{"formula": "Ga2AlPAs2", "sg": "P3m1", "xc": "PET-MAD-S 1.6 (machine-learned potential)", "average volume per atom [Å3/atom]": 22.0}